Computed values

Q: What does hybrid DFT (HSE06) give for F interstitial defect in a low-density amorphous InGaZnO₄ network (5.53 g cm⁻³) (mean over 3 sites with 1 In + 1 Ga around the defect's anion) (remark: a learned potential made the glass; not checked against measurements; a lower hop is often missed; one hop doesn't show how mobile it is)?
A: The minimum E_a for a single F hop (q = -1) is 1.22 eV.